DFT results

cubic platinum dialuminide [Fm-3m], fluorite-type structure, in biaxial tension in (110), equal strains in the plane, free along its normal by r2SCAN (remark: not checked against measurements; approximate; only a few wavevectors were tested) → Cauchy stress at the first lattice instability (soft-phonon type) 4.80 GPa, biaxial engineering strain at first instability 3.6 %